Formula, Case, Functional, Remark, Result
gaseous Ru(EtCp)Me(CO)2, name: dicarbonyl(ethylcyclopentadienyl)(methyl)ruthenium, binary-encounter-Bethe (BEB) theory on G0W0 levels//ωB97X-D3(BJ), not checked against measurements, total cross section for ionization by electron impact at 70 eV 33.2 Å²; total cross section for ionization by electron impact at 100 eV 32.5 Å²; total cross section for ionization by electron impact at 200 eV 26.2 Å²; total cross section for ionization by electron impact at 500 eV 15.5 Å²; total cross section for ionization by electron impact at 1000 eV 9.47 Å²
Ge–O bond cleavage by aqueous F⁻ in Ge(OH)3-OSiH3 (a cluster model of SiGe oxide), "extra explicit waters: 4, etchant: 1 M, mechanism: associative", LC-ωPBE-D3(BJ)/SMD//B3LYP-D4, this method missed its lab check, "overall free-energy barrier ΔG‡ (25 °C, largest climb from the reactants or any earlier minimum) 61.6 kJ/mol; per-bond log10 TST rate (rate in s⁻¹) for 1 M etchant at T = 25 °C 2.0"
"NO on θ-TaN(0001), clean Ta-terminated slab", "coverage 1.12 per nm², reacted: split into N (on Ta) and O (on Ta), 1 N-O bond opened", RPBE, "the same calculation in r2SCAN+rVV10 missed its lab check; the surface is metastable, as it has a lower form; other products may be lower", "reaction energy for chemisorption from the gas, with reaction at the surface (negative = exothermic) -8.19 eV"
AlN, "defect pair of C on the N site and B on the Al site, charge 0, spin 1/2, about C1 symmetry, nucleus: Al with 3 N at 1.87 to 1.91 Å and 1 C at 2.02 Å, 2.02 Å from the atom with the most spin", HSE06, -, ²⁷Al nuclear quadrupole coupling constant (NQCC) 4.02 MHz; asymmetry parameter η 0.22; atomic spin population (Voronoi partitioning) 0.028 electrons; PAW-sphere s spin population of the atom 0.001 electrons; net p-electron spin within the atom's projector augmented-wave sphere 0.010 electrons; d contribution to the site's PAW-sphere spin magnetisation 0.007 electrons
Cl-covered Ge(001)-2×1, "reaction Ge2H6(g) + Cl* → GeH3* + GeH3Cl(g) (exchange with a surface group; the two bonds swap partners) at a surface Sn atom next to Ge, slab model with a 2.56 nm² lateral cell", r2SCAN+rVV10, not checked against measurements; other bonds change too, "ΔE‡ (from the adsorbed state) 1.65 eV; saddle-point energy relative to the separated reactants 1.32 eV; reverse activation barrier measured from the adsorbed final state 1.79 eV; overall reaction barrier, maximum energy rise from any state to a subsequent state, including product desorption 1.65 eV"
Ti(N(CH3)2)4* → Ti(N(CH3)2)3* + N(CH3)2* over Si-terminated C54 TiSi2(111) at 13.2 preadsorbed H per nm², slab area 1.82 × 10⁻¹⁴ cm² per cell, harmonic transition-state theory on optB88-vdW//rev-vdW-DF2, "the same calculation in rev-vdW-DF2 missed its lab check on clean surfaces' barriers; the layer has a lower arrangement that the search missed; the surface itself rearranges; counts from the reactant's rearranged layer; the top may be too high, as its layer is in a higher form than the reactant's; the search may have missed a lower arrangement of the layer; may include a further rebuilding of the surface; any barrier to entering the layer is left out; may be too fast, as any rise to the separated fragments isn't counted", log10 of the unblocked reaction probability per gas-surface encounter at 300 °C (no blocking by the layer) -10.3
gaseous HfCl3, name: hafnium trichloride, binary-encounter-Bethe (BEB) theory on G0W0 levels//ωB97X-D3(BJ), not checked against measurements, total cross section for ionization by electron impact at 10 eV 0.251 Å²; total cross section for ionization by electron impact at 12 eV 0.488 Å²; total cross section for ionization by electron impact at 15 eV 2.43 Å²; total cross section for ionization by electron impact at 20 eV 6.16 Å²; total cross section for ionization by electron impact at 30 eV 10.7 Å²; total cross section for ionization by electron impact at 50 eV 14.0 Å²
alpha-cristobalite SiO2 (101) surface carrying 4.9 × 10¹⁴ single silanols/cm², "band of the rock of CH3 bonded to C (mixed with the N-C stretch of CH2 bonded to C and N; C-C stretch of CH3 bonded to C; the 2nd highest in wavenumber of 3 such; one mode per cell) at the reacting site after the step O-H* + Hf(NEtMe)4 → O-Hf(NEtMe)3* + HNEtMe, computational cell 1.6 nm² in area", r2SCAN+rVV10, such values missed their lab check in r2SCAN+rVV10; the product may have lower forms, harmonic vibrational wavenumber ν̃ 899 cm^-1; ω_harm (D in place of H) 727 cm^-1
"amorphous multicomponent oxide with In, Ga and Zn cations in a mole ratio of 10:1:1", "O atom (bonded to 3 In and 1 Ga; 2.75 Å from the defect) at an O vacancy with one H 2.5 Å away (charge -1; as H on metal; the missing O was bonded to 3 In and 1 Ga; the metals nearest to the vacant site are Ga at 1.6 Å, In at 2.1 Å, In at 2.2 Å, In at 2.4 Å and In at 3.6 Å)", LAK on r2SCAN geometries, "such values missed their lab check; a learned potential made the glass; the structure isn't a minimum in HSE06; metals trap two of the electrons, and in HSE06 such forms are almost never as stable as charge +1", ¹⁷O NMR quadrupolar coupling parameter C_Q 2.57 MHz
reaction Rh(acac)(cod)* → Rh(cod)* + acac* on Rh(211) precovered with 5.6 CH3 per nm², "1.78 nm² cell, acac: acetylacetonate, cod: 1,5-cyclooctadiene", optB88-vdW//rev-vdW-DF2, "the same calculation in rev-vdW-DF2 missed its lab check on clean surfaces' barriers; the barrier may be too high, as the path starts above the reactants' lowest state; the clean surface was searched harder than the layer; DFT didn't follow the whole path", "transition-state destabilisation relative to the clean surface, both energies referenced to the gas (positive = less stable) 2.34 eV"
O vacancy with added 2 H near the interface of La-doped HfO2/SiO2 on Si(001), d = 0.2 Å into a-HfO2 from the first SiO2/HfO2 interface (interface 2), r2SCAN, one site in one model; includes a wider rearrangement of the stack; a lower structure may be missing; the passivant doesn't stay bonded at the defect; its depth differs with its charge; not checked against measurements, "binding energy relative to 2 atomic H (positive if bound), E_F = 0 at the Si VBM 4.43 eV"
"amorphous multicomponent oxide with In, Ga and Zn cations in a mole ratio of 2:1:3", "O atom (bonded to 1 In and 3 Zn; 3.29 Å from the defect) at an O vacancy holding one H (charge +1; as H on metal; the missing O was bonded to 4 In; nearest metals In at 2.1 Å, In at 2.2 Å, In at 2.4 Å, In at 2.7 Å and Zn at 3.0 Å)", LAK on r2SCAN geometries, such values missed their lab check; a learned potential made the glass, ¹⁷O NMR quadrupolar coupling parameter C_Q -3.69 MHz
bare α-Al2O3(0001), "surface Al atom (bonded to 5 O; 1.5 Å below the adsorbate-free surface's top heavy atom) beside the adsorbed product of the step BCl3 → BCl2* + Cl*, coverage 0.73 per nm²", r2SCAN+rVV10, the product may have lower forms, shortest Al–O bond 1.79 Å; maximum bond distance r_max(Al–O) 1.89 Å
dissociation of adsorbed Zr(CH3O)(CH3) into adsorbed Zr(CH3) and CH3O on the Al-terminated (110) surface of D0₂₃ ZrAl3, -, RPBE//rev-vdW-DF2, -, "forward barrier E_a,fwd, referenced to the adsorbed reactant 1.30 eV"
[Bi(NO3)2(H2O)4]⁺ cation in water, "distorted dodecahedral, singlet, ligand bound by 4 O; ligand, in any protonation state: nitrate", ωB97M-V/SMD//B3LYP-D4 with no outer waters, -, Bi partial atomic charge (IAO) 1.84 e; mean IAO partial charge per coordinated NO3 -0.73 e; mean IAO partial charge on the H₂O ligands 0.16 e; most positive H atomic charge (IAO) 0.439 e
Mo atom dissolved interstitially in amorphous Ta3N5, "for q = +3, averaged over cells with only the lowest-energy site of each counted", r2SCAN, this method missed its lab check; a learned potential made the glass, d_NN of Mo 1.96 Å
a-Hf2Si2O5N2, "reaction Si-N + HBr → Si-Br + H-N of one molecule with one Si-N bond, one typical site, r(Si–N) = 1.72 Å, CN of attacked Si = 2 O + 2 N, CN of leaving N = 3 Si, θ(Si–N–Si) = 109°, 128° from the reacting bond", PBE0-D3(BJ) on r2SCAN+rVV10 geometries, a learned potential made the glass, theoretical electronic gap of the cell at k = 0 before the gas molecule enters 4.96 eV
beta-Si3N4, "Pd on the Si site, charge +1, spin 1/2, about Cs symmetry, nucleus: N with 3 Si at 1.73 to 1.74 Å, 4.51 Å from the atom with the most spin, mean of 2 alike", HSE06, -, ¹⁴N Fermi contact hyperfine constant 3.96 MHz; ¹⁴N dipolar HFCC A_dip (A∥ = A_iso + 2A_dip) 2.01 MHz; ¹⁴N nuclear quadrupole coupling constant -2.12 MHz; asymmetry parameter η 0.19; atomic spin population (Voronoi partitioning) 0.035 electrons; PAW-sphere s spin population of the atom 0.002 electrons
Gd-substituted polar orthorhombic HfO2 with Gd on 6.25% of cation sites and 1.56% of the O sites vacant to compensate it, "epitaxially strained to the (001) plane of the polar phase at 0% biaxial strain, in its own lowest-energy orientation, single Hf30Gd2O63 SQS", HSE06 on r2SCAN+rVV10 geometries, not checked against measurements; 4f levels left out, "offset of the highest occupied level from that of the polar Pca2_1 film, aligned at the anions 0.00 eV; ΔE_CBM vs polar Pca21 film (anion alignment) 0.00 eV"
first transition state in the aqueous cleavage of the Hf-O bond of Hf(OH)3-OHf(OH)3 (a cluster model of HfO2) by oxalic acid, "3 further explicit waters, etchant at 1 mol/L, a path on which the metal first binds the new group; at this point: Hf-O forms", B3LYP-D4/C-PCM, -, magnitude of the imaginary frequency ν‡ 67 cm^-1; hafnium–oxygen separation along the forming bond 3.184 Å; angle between the forming bond and the leaving-group bond 71 degrees
gas-phase dissociative ionization e⁻ + WCl5(NHtBu) → WCl4(NHtBu)⁺ + Cl + 2 e⁻, -, ωB97M-V//ωB97X-D3(BJ), not checked against measurements, 0 K thermochemical limit for the reaction 9.84 eV
"hydroxylated monoclinic HfO2 (-111) with terminal OH, bridging OH and H2O densities of 2.3, 2.3 and 2.3 nm⁻² respectively", "reaction O-H* + Hf(NEtMe)4 → O-Hf(NEtMe)3* + HNEtMe (first ligand exchange), simulation box cross-sectional area: 1.31 nm2", r2SCAN+rVV10, this method missed its lab check on barriers, relative energy of the TS (separated reactants = 0) -1.49 eV; E(TS) − E(adsorbed products) 0.21 eV
"GeH(SiH3)(OH)-SiH3 + NH4⁺/F⁻ (aqueous Ge–Si cleavage, SiGe cluster model)", "microsolvated by 3 additional H2O, c(preassociated etchant) = 1 mol/L, direct path without an adduct", ωB97M-V/SMD//B3LYP-D4, "this method missed its lab check; rough, as its top isn't a saddle; ωB97M-V's barriers for Ge and SiGe are far above those from measured etch rates", contribution of the gas-phase electronic energy to Δ‡G at T = 25 °C 90.9 kJ/mol; contribution of implicit solvation to the free energy of activation at 25 °C -9.6 kJ/mol; zero-point component ΔE_ZPE of the Gibbs activation energy at 25 °C 1.4 kJ/mol; thermal enthalpy term ΔH‡_therm of the Gibbs energy of activation at 25 °C 0.4 kJ/mol; entropy correction (-TΔS) to the Gibbs activation energy at 25 °C 52.1 kJ/mol
"single bismuth adatom at the B-type step edge, with its triangular microfacet, on hafnium (0001)", -, transition-state theory on r2SCAN+rVV10 with PBEsol's prefactor, this method missed its lab check on barriers; the slab's magnetism may be an artefact, "jump rate per path parallel to the step at its foot, 25 °C 380000 s⁻¹; jump rate per path parallel to the step at its foot, 100 °C 7.9e+06 s⁻¹; jump rate per path parallel to the step at its foot, 250 °C 2.5e+08 s⁻¹; jump rate per path parallel to the step at its foot, 400 °C 1.7e+09 s⁻¹"
reaction Ru(Me-amd)2(CO)2* → Ru(Me-amd)2(CO)* + CO* on Ru/Si-terminated CsCl-type RuSi(110), "Me-amd: N,N'-dimethylacetamidinate", harmonic transition-state theory on optB88-vdW//rev-vdW-DF2, "the same calculation in rev-vdW-DF2 missed its lab check on barriers; the barrier may be too low, as DFT didn't follow the whole path", "log10(k_f/s⁻¹) at 200 °C 12.3; log10(k_f/s⁻¹) at 300 °C 12.3; log10(k_f/s⁻¹) at 400 °C 12.4; log10 of the reverse rate coefficient in s⁻¹ per surface site at 300 °C, for unit coverages of the reacting species -6.5; log10 of the reactive uptake coefficient per gas-surface collision at T = 300 °C 0.0"
reaction Co(acac)3* → Co(CH3C(O)CHC(CH2)O)(acac)2* + H* on Co/Si-terminated CoSi(100) precovered with 1.3 acac per nm², "1.56 nm² cell, acac: acetylacetonate", r2SCAN+rVV10//rev-vdW-DF2, the same calculation in rev-vdW-DF2 missed its lab check on clean surfaces' barriers; any barrier to entering the layer is left out; the slab's lower magnetic state isn't used, TS energy vs. gas-phase reactant -0.50 eV
"reactant complex (RC) of Ir(Me-amd)(CO)2 + H2O → IrH(Me-amd)(OH)(CO)2, a gas-phase oxidative addition", "singlet; Me-amd: N,N'-dimethylacetamidinate", ωB97X-D3(BJ), -, O-H bond length (bond that breaks during the reaction) 0.97 Å; Mayer bond order for the oxygen–hydrogen bond that undergoes cleavage in the reaction 0.95; Ir-O internuclear distance for the bond formed in going from reactants to products 3.39 Å; Mayer bond order (MBO) of the Ir–O bond created during the reaction 0.00; Ir-H internuclear distance for the bond formed in going from reactants to products 2.49 Å; Mayer bond order (MBO) of the Ir–H bond created during the reaction 0.10
"amorphous multicomponent oxide with In, Ga and Zn cations in a mole ratio of 1:3:6", "O atom (bonded to 1 In and 3 Zn at 1.92 to 2.14 Å), quenched sample no. 7, free of defects", HSE06 on r2SCAN geometries, such values missed their lab check; a learned potential made the glass, ¹⁷O NMR quadrupolar coupling parameter C_Q 3.42 MHz
reaction NiO(tmeda)* → NiO* + tmeda* on Ni(111), tmeda: tetramethylethylenediamine, harmonic transition-state theory on r2SCAN+rVV10//rev-vdW-DF2, the same calculation in rev-vdW-DF2 missed its lab check on barriers; the saddle has no imaginary mode on a rigid slab; DFT didn't follow the whole path, "log10(k_f/s⁻¹) at 200 °C -2.5; log10(k_f/s⁻¹) at 300 °C 0.3; log10(k_f/s⁻¹) at 400 °C 2.3; log10 of the reverse rate coefficient in s⁻¹ per surface site at 300 °C, for unit coverages of the reacting species 9.2"
hydroxyl-covered wurtzite ZnO(0001) bearing 5.6 μ-OH per nm², "etch step *Zn + *OH + HF(g) + HF(g) → *Zn-F + HF(g) + H2O(g) (HF turning OH into H2O, with a second HF as the proton's relay), simulation box with 1.08 nm² in-plane area", r2SCAN+rVV10, the polar slab has an unscreened field, "theoretical energy gap E_g of the thin slab with its surface states prior to the reaction 1.53 eV; theoretical band gap E_g of the thin slab after reaction (surface states included, any gas-phase product removed) 1.56 eV"
c-BN, "Pt interstitial, using elemental reference phases for the atomic chemical potentials", HSE06, a lower state may be missing; the guest may have taken a host atom's site; not converged with the cell's size; a hybrid suits this metal reservoir poorly; not checked against measurements, "midgap formation energy 18.96 eV; favoured charge state with the Fermi energy at the middle of the band gap 0.00 e; formation energy (charge +1, Fermi level at VBM) 16.31 eV; formation energy (charge 0, Fermi level at VBM) 18.96 eV; formation energy (charge -1, Fermi level at VBM) 22.57 eV"
bare Mo(110), "surface Mo atom (bonded to 10 Mo, and to C and Hf of the adsorbate; 0.1 Å above the adsorbate-free surface's top heavy atom) beside intact adsorbed Hf(MeCp)2Me(OMe), coverage 0.65 per nm²", PBEsol ΔSCF on r2SCAN+rVV10 geometries, "its lab check passed, but had no case like this; partly dissociated, with a bond stretched by over 18%; at best metastable, as a reacted form is lower", "Mo 3d5/2 binding energy (referenced to the Fermi level, calibrated to one measured line) 227.70 eV; binding energy offset of the molybdenum 3d5/2 photoemission peak from the substrate's own peak -0.19 eV"